* CuCl on Al-terminated theta-phase CuAl$_{2}$(001) with a preadsorbed C$_{2}$H$_{5}$ density of 6.2 × 10¹⁴ cm⁻², 1.46 nm² surface supercell: rev-vdW-DF2 (remark: the surface itself rearranges; the layer has a lower arrangement that the search missed) shortest bond from adsorbate Cu to surface Al 2.36 Å, shortest bond from adsorbate Cu to surface Cu 2.44 Å, shortest bond from adsorbate Cl to surface Al 2.29 Å, Cu-Cl bond length within the adsorbate 2.35 Å
* P on Ni's site in amorphous Ni50Ta50, mean over sites: r2SCAN (remark: not checked against measurements; a learned potential made the glass; only 2 sites gave a value; sites were chosen for an easy hop of the host's atom) binding energy to a neighbouring Ni vacancy (positive if they attract) 0.23 eV, barrier to hop into a neighbouring Ni vacancy 1.04 eV
* dangling bond on an N atom bonded to three Ga, near SiO2/polar-GaN interfaces, 0.9 Å into the GaN from interface 2, the N face, (000-1), of GaN against SiO2, total charge 0, reaction: N-H → bare N + H on a nearby anion: r2SCAN (remark: one path at one site in one model; the products have a lower arrangement; not checked against measurements) reverse barrier 0.13 eV, reaction energy (final less initial state) 0.96 eV
* AlCl3 adsorbed on Al-terminated γ-TiAl(110) precovered with 3.7 CH3CH(CH3)O per nm², 1.37 nm² cell: rev-vdW-DF2 (remark: the layer rearranges into a higher form than its reference, and a lower one may exist; an adsorbed state may be short-lived; the search may have missed a lower arrangement of the layer) net Bader charge on the adsorbate -1.14 e, work function change on adsorption 0.55 eV, highest harmonic wavenumber of the adsorbate 348 cm-1
* the reaction SiFI2* → SiI2* + F* on Si-terminated ZrSi2(021) (axes c < a < b): RPBE//rev-vdW-DF2 activation barrier from the adsorbed reactant 0.86 eV
* monoclinic zirconium(IV) oxide (space group P2$_{1}$/c, #14), Ca$_{Zr}$–N$_{O}$, charge +2, spin 1/2, on the O site with 3 Zr at a mean 2.09 Å, about C1 symmetry, nucleus: Ca with 6 O at 2.17 to 2.37 Å and 1 N at 2.94 Å, part of the defect, 2.94 Å from the atom with the most spin: r²SCAN on HSE06 geometries (remark: the isotropic part lacks core polarization) isotropic ⁴³Ca hyperfine coupling a 0.60 MHz, axial ⁴³Ca hyperfine coupling b (A∥ = a + 2b) -0.16 MHz
* the aqueous oxidation of the Si-Si bond of SiH2F-SiH3 (a cluster model of silicon) by H2O2 with F⁻, 3 further explicit waters, etchant at 1 mol/L, its parts already together, multistep oxidation: LC-ωPBE-D3(BJ)/SMD//B3LYP-D4 (remark: this method missed its lab check; the change with temperature is unreliable) log10 of the Eyring rate per bond in s⁻¹ (80 °C, 1 mol/L of preassociated etchant) 0.9
* reaction CH$_{3}$CCCCH$_{2}$* → CH$_{3}$CC* + CH$_{2}$C* on the Al/Rh termination of RhAl(110) precovered by AlCl at 4.9 per nm², 1.01 nm² surface supercell: rev-vdW-DF2 (remark: this method missed its lab check on clean surfaces' barriers) reverse activation barrier from the separately adsorbed products 1.12 eV, energy of the transition state less that on the clean surface, both relative to the gas 0.73 eV
* wurtzite AlN (space group P63mc), Ca on Al's site next to Mg on Al's site, charge +1, spin 3/2, about Cs symmetry, nucleus: Mg with 4 N at 1.98 to 2.11 Å, part of the defect, 2.11 Å from the atom with the most spin: PBEsol on HSE06 geometries (remark: a state with opposed spins is lower; the ground state is unsure; the isotropic part lacks core polarization) isotropic ²⁵Mg hyperfine coupling a 1.14 MHz, axial ²⁵Mg hyperfine coupling b (A∥ = a + 2b) -0.25 MHz
* Zn$_{2}$SiO$_{4}$ (amorphous), reaction Zn-O + HCl → Zn-Cl + H-O of one molecule with one Zn-O bond, site: 2 Å Zn–O bond (typical), attacked Zn CN 5 (O), leaving O with 4 Zn neighbours at 87°, 119° and 126° to the bond, end point of the reaction: r²SCAN+rVV10 (remark: a learned potential made the glass; other bonds change too; the molecule falls apart with no barrier) Bader charge of the attacked Zn 1.29 e, Bader charge of the leaving O -1.28 e, Bader charge of the molecule's Cl -0.65 e, Bader charge of the transferred H 0.62 e
* zinc-blende gallium monoarsenide (space group F-43m, #216), Cu$_{Ga}$–Li$_{i}$, ground-state configuration in each charge state: HSE06 transition level above valence band (0/-1) 0.14 eV, pressure coefficient of the transition level's height above the valence band (0/-1) 0 meV/GPa, pressure coefficient of the transition level's depth below the conduction band (0/-1) 117 meV/GPa
* bare Al(111) substrate, ordered monolayer of the phosphonic acid C4H11O3P (R-PO(OH)2 → RPO3* + H2, R = butyl), areal density 4.84 nm⁻², 1-molecule supercell: optB88-vdW on rev-vdW-DF2 geometries (remark: not checked against measurements; a thicker slab binds a little more weakly; the molecules pull a cation off the surface, and may etch it) reaction energy per molecule (from the uncoated surface and the gas, negative if favourable) -4.73 eV
* the reactant complex of the gas-phase ligand exchange Ru(CH3)Cp(CO)2 + Al(CH3)3 → Ru(CH3)2(CO)2 + Al(CH3)2Cp, singlet: ωB97X-D3(BJ) Al-C distance (bond that the reaction forms) 3.18 Å, Al-C Mayer bond order (bond that the reaction forms) 0.04
* platinum cobaltate (space group R-3m, #166), delafossite structure, in shear on (0001) along [01-10], other stresses relaxed: r2SCAN (remark: not checked against measurements) engineering shear strain at the peak stress 36.8 %
* a-InGaZnO$_{4}$ with 6.9 surface OH sites per nm², band of the rock of CH3 bonded to C (the highest in wavenumber of 4 such; one mode per cell) at the reacting site before the step O-AlMe(OiPr)* + H2O → O-Al(OH)(OiPr)* + CH4 (earlier: AlMe2(OiPr) monomer binds at O-H and loses Me as CH4), 1.2 nm² supercell: PBEsol (remark: such values missed their lab check in r2SCAN+rVV10; one small patch, and a learned potential made the glass) harmonic wavenumber 1154 cm-1
* IrAl (space group Pm-3m, #221), Na diffusion via vacancies, replacing aluminum, with an aluminum-site vacancy as its partner: optB86b-vdW on r²SCAN geometries (remark: not checked against measurements; an upper bound; activation energies built on it missed their lab check) migration barrier (in all three dimensions) 2.28 eV, top of the highest hop in which the guest moves (above the lowest guest-vacancy pair) 2.28 eV
* o-hafnium(IV) oxide (space group Pca2$_{1}$, #29), Si$_{Hf}$–Ta$_{Hf}$, charge -2, spin 1/2, about C1 symmetry, nucleus: Si with 3 O at 1.75 to 1.83 Å, part of the defect, 3.6 Å from the atom with the most spin: DD-PBE0 on HSE06 geometries (remark: the electron may be partly the host's own; the isotropic part lacks core polarization) isotropic ²⁹Si hyperfine coupling a 3.06 MHz, axial ²⁹Si hyperfine coupling b (A∥ = a + 2b) -0.32 MHz
* tetragonal (P42/nmc) Hf0.5Zr0.5O2 with Y on 12.5% of the cation sites and F on 6.25% of the anion sites, stress-free, one quasi-random Hf14Zr14Y4O60F4 cell: HSE06 on r²SCAN+rVV10 geometries (remark: not checked against measurements) calculated band gap (counting any defect levels) 5.87 eV
* decomposition of surface-bound CH$_{2}$CHCHC to surface-bound CHCHCHC and hydrogen adatom on Ir(100): RPBE//rev-vdW-DF2 activation barrier from the adsorbed reactant 0.29 eV
* aqueous [Ti(H3SiO4)2(OH)3(H2O)]⁻, octahedral, singlet, ligand bound by 2 O, protonated at O ×6; ligand, in any protonation state: silicate: B3LYP-D4/C-PCM with 12 explicit outer waters mean bond length from Ti to the ligand's O 1.964 Å, mean bond length from Ti to hydroxide 1.928 Å, mean bond length from Ti to water 2.140 Å, number of hydrogen bonds donated to the outer waters 8, number of hydrogen bonds accepted from the outer waters 8
* wurtzite-structure GaN with 33.3% of its cation sites occupied by Lu, (0001) film, in-plane biaxial strain 0%, a single quasi-random Ga$_{32}$Lu$_{16}$N$_{48}$ configuration, best (lowest) unconstrained path found for reversing P in 48 f.u.: PBEsol (remark: not checked against measurements) switching barrier 69.8 meV per formula unit
* h-boron nitride (space group P6$_{3}$/mmc, #194), N$_{B}$–V$_{B}$, at the measured lattice, charge 0, spin 1/2, about Cs symmetry, nucleus: N with 3 B at 1.44 to 1.49 Å, 2.46 Å from the atom with the most spin: HSE06 principal ¹⁴N hyperfine value (smallest in size) 7.85 MHz, principal ¹⁴N hyperfine value (middle in size) 7.86 MHz, principal ¹⁴N hyperfine value (largest in size) 12.3 MHz, core-polarization part of the isotropic ¹⁴N hyperfine coupling -1.18 MHz
* 4H-SiC (space group P63mc), B on C's site next to Cl on C's site, in its lowest form at each charge: DD-r²SCAN (remark: its two charges lie on unlike sites or axes; not checked against measurements) transition level above valence band (+1/0) 2.59 eV, pressure coefficient of the transition level's height above the valence band (+1/0) 5 meV/GPa, pressure coefficient of the transition level's depth below the conduction band (+1/0) -2 meV/GPa
* wurtzite beryllium monoxide (space group P6$_{3}$mc, #186), Ga hopping between interstitial positions, path: the lowest for long-range travel within one plane, charge +1: r2SCAN (remark: a rival form or path lies close; not checked against measurements) migration volume (positive if pressure raises the barrier) 2.8 Å³, slope of the migration barrier with tensile biaxial strain in the (001) plane 46 meV/%, slope of the migration barrier with tensile strain under uniaxial stress along [100] (minimum over orientations) -19 meV/%, slope of the migration barrier with tensile strain under uniaxial stress along [100] (maximum over orientations) 46 meV/%
* aqueous conversion of [Fe(C9H6NO)(H2O)4]²⁺ (octahedral, sextet, ligand bound by 1 phenolic O and 1 ring N) to [Fe(C9H6NO)(H2O)3]²⁺ (trigonal bipyramidal, sextet, ligand bound by 1 phenolic O and 1 ring N), balanced by liquid water; ligand, in any protonation state: 8-hydroxyquinolinate: ωB97M-V/SMD//B3LYP-D4 with no outer waters (remark: not checked against measurements; a ligand is largely a radical, so the oxidation state is only formal) standard Gibbs energy change at 25 °C 11.8 kJ/mol
* one Re atom adsorbed on the Ta-terminated side of a clean θ-TaN(0001) slab: rev-vdW-DF2 (remark: the same calculation in r2SCAN+rVV10 missed its lab check on barriers) hopping diffusion barrier in the easiest direction 0.381 eV
* a-InGaO (In:Ga = 1:5), Ga atom (bonded to 4 O; to 5 O without the defect; 3.70 Å from the defect) at an O vacancy (charge 0; the missing O was bonded to 1 In and 2 Ga; nearest metals Ga at 1.3 Å, Ga at 1.4 Å, In at 2.6 Å, Ga at 3.3 Å and In at 3.7 Å): r2SCAN (remark: not checked against measurements; a learned potential made the glass; with the core hole its sign may differ) initial-state Ga 1s binding-energy shift (relative to its element's mean in the defect-free film) -0.07 eV, initial-state Ga 1s binding-energy shift (relative to the same atom without the defect) -0.08 eV
* H interstitial in amorphous In-Ga-Mg-O (In:Ga:Mg = 1:1:1), 154-atom cell, configuration 3: HSE06 + transition-state theory with r²SCAN prefactors (remark: a learned potential made the glass; the activation energy is too high, to judge by measurements on In-Ga-Zn oxides) log10 of the defect's diffusivity in cm²/s (at 100 °C, Fermi level at the conduction band minimum, with trapping at charge -1) -21.1, log10 of the defect's diffusivity in cm²/s (at 200 °C, Fermi level at the conduction band minimum, with trapping at charge -1) -16.9, log10 of the defect's diffusivity in cm²/s (at 300 °C, Fermi level at the conduction band minimum, with trapping at charge -1) -14.1, log10 of the defect's diffusivity in cm²/s (at 400 °C, Fermi level at the conduction band minimum, with trapping at charge -1) -12.2
* ruthenia (space group P4$_{2}$/mnm, #136), N$_{i}$, lowest-energy site, kick-out configuration with N on the O site, N coordinated by 1 O, host O displaced from lattice sites: r2SCAN (remark: run without spin, though r2SCAN would give the crystal moments) shortest N-O distance 1.30 Å, distance of N from the nearest ideal O site (a vacated one) 0.33 Å
* amorphous Al$_{2}$O$_{3}$ on an amorphous In$_{3}$GaZn$_{2}$O$_{8}$ substrate, In atom (bonded to 5 O at 2.06 to 2.34 Å; 5.3 Å from the defect's centre; 7.0 Å into the amorphous In3GaZn2O8 from the other interface) at an O vacancy with added N (charge +4; spin moment 1 μB; 6.9 Å into the amorphous In3GaZn2O8 from the interface) in a stack: r²SCAN ΔSCF on HSE06 geometries (remark: atoms' shifts narrowly missed their lab check; one small model of the interface; the mean of any spin-split line; includes a wider rearrangement of the stack; an unsure alignment; atoms move off their sites) core-level In 3d binding-energy shift (relative to the mean line inside the amorphous In3GaZn2O8 without the defect) 0.56 eV
* W on Ga's site with added H near the interface of amorphous HfO2 on amorphous InGaZnO4, 6.1 Å into the amorphous InGaZnO4 from interface 1: TASK (remark: one site in one model; a metastable level in HSE06; the glass itself may hold the carrier; includes a wider rearrangement of the stack; an unsure charge correction; not checked against measurements) transition level above valence band of amorphous InGaZnO4 (+3/+2) 2.36 eV
* cubic dysprosium sesquioxide, Au$_{i}$, growth conditions chosen to minimise the dopant's formation energy, Au chemical potential 0 eV referenced to the element: r²SCAN with HSE06 band edges (remark: a lower state may be missing; the guest's 4f shell is frozen; not checked against measurements) formation energy with Fermi level at valence band top (charge +2) 0.22 eV, formation energy with Fermi level at valence band top (charge +1) 1.40 eV, formation energy with Fermi level at valence band top (charge 0) 5.45 eV, formation energy with Fermi level at valence band top (charge -1) 7.89 eV, formation energy with Fermi level in mid gap 4.12 eV